Simulation summary

- MoGeO₂ [C2/m]: r2SCAN length of lattice vector a 4.851 angstrom, b 2.803 angstrom, c-axis lattice parameter 7.108 angstrom, mass density 7.077 g/cm^3, mean nearest-neighbour (NN) spacing 2.106 angstrom, interaxial angle β in the conventional cell 103.1 °